{"formula": "OsO3F2", "sg": "P21/c", "xc": "r2SCAN+rVV10", "elastic constant C11 [GPa]": 40.2, "elastic constant C12 [GPa]": 7.9, "elastic constant C13 [GPa]": 19.2, "elastic constant C22 [GPa]": 48.6, "elastic constant C23 [GPa]": 16.4, "elastic constant C33 [GPa]": 39.8}